formula & system & theory & remark & quadrupole coupling C_Q of ¹⁷O [MHz] \\
\hline
glassy InGaZnO$_4$ & O atom (bonded to 1 In, 1 Ga and 1 Zn; 3.73 Å from the defect) at an O vacancy holding two H (charge +2; as one H on metal and a hydroxyl; the missing O was bonded to 2 In, 1 Ga and 1 Zn; nearest metals Ga at 2.0 Å, In at 2.2 Å, Zn at 2.5 Å, In at 2.5 Å and Zn at 3.2 Å) & HSE06 on r2SCAN geometries & such values missed their lab check; a learned potential made the glass & 4.65 \\